## orthorhombic Cd<sub>3</sub>GeS<sub>3</sub>Te [No. 38], -4.5% biaxial strain in (001), no Poisson relaxation
GLLB-SC results
harmonic mean of the directional hole effective masses: 0.525 m_e

## monoclinic Ir<sub>2</sub>BiAsS<sub>2</sub> [No. 4]
TASK results
harmonic mean of the directional hole effective masses: 0.438 m_e